When Va(Si)× (site 1 of 4) in GeSi2N4 (Pm) (28-atom cell, from the pure elements) is calculated with MACE-MPA-0 (machine-learned potential), the ΔEf is 11.47 eV.
When TiVO4 (titanium vanadium oxide) (Pc) is calculated with GGA-PBEsol, the atomic volume is 10.0 Å³/atom.